Formula  Space group  Functional  r2SCAN high-frequency relative permittivity
SrI2-type calcium dichloride  -  r2SCAN  2.93
Ga2Ge2O7  P21/c  r2SCAN  3.37
Ag1 Cd1 Ga1 Te3  C2221  r2SCAN  9.03
Br2 Se1 Sr2  P-3m1  r2SCAN  3.49